Simulation summary

| Formula | Space group | System | Functional | Remark | Result |
|---|---|---|---|---|---|
| ZnO in the NaCl (B1) structure with 8.33% lanthanum on the metal sites and compensating metal vacancies on 4.17% of them | - | stress-free, one quasi-random Zn42La4O48 cell | LDA | not checked against measurements | a-axis lattice constant 4.315 Å |
| amorphous InGaZnO4 with 6.9 OH groups/nm² | - | N atom (in C4H12N2Sn; bonded to 2 C and Sn; one of 2 alike) of the adsorbed product of the step O-H* + O-Sn(NMe2)3* → (O)2Sn(NMe2)2* + HNMe2 (earlier: Sn(NMe2)4 binds at O-H and loses NMe2 as HNMe2), coverage 0.86 per nm² | r²SCAN ΔSCF on r²SCAN+rVV10 geometries | its lab check passed, but had no case like this; one small patch, and a learned potential made the glass; the surface is metastable, as it has a lower form; the product may have lower forms | N 1s core-level binding energy (CLBE, from the surface's pre-adsorption vacuum level, aligned to one measured peak) 402.38 eV |
| 4H-carborundum | - | pair made of beryllium incorporated on the silicon sublattice and gallium incorporated on the silicon sublattice, 4H polytype, charge 0, spin 1/2, on the hexagonal site of Si and the hexagonal site of Si, about C1 symmetry, nucleus: C with 4 Si at 1.87 to 1.91 Å, 3.06 Å from the atom with the most spin | r²SCAN on HSE06 geometries | not fully relaxed; probably depends on the cell's size | ∫(ρ↑ − ρ↓) dV over the atom's Voronoi cell 0.051 electrons |
| MgZnSe2 | P-4m2 | copper in an interstitial position, an ordered alloy | HSE06 | a lower state may be missing; this method missed its lab check | upper limit of the stable charge-state range 1 e; minimum stable charge q_min 0.00 e |